Simulation summary

ScTeCl (Pmmn) (gap: HSE06, wavelength: 589, thickness: 500) was studied in an independent-particle absorption spectrum with spin-orbit coupling (r²SCAN, with HSE06's shift), where its theoretical absorption onset offset E_onset − Eg including SOC equals 0.48 eV, its refractive index n at 589 nm (with SOC) equals 3.03 and its optical birefringence at λ = 589 nm with spin-orbit interaction equals 0.761. Within an independent-particle absorption spectrum with spin-orbit coupling (r²SCAN, with HSE06's shift), Ba2HfS4 (I4/mmm) (gap: HSE06, wavelength: 589, thickness: 500) is found to have a theoretical absorption onset offset E_onset − Eg including SOC of 0.25 eV, a refractive index n at 589 nm (with SOC) of 2.67 and an optical birefringence at λ = 589 nm with spin-orbit interaction of 0.029.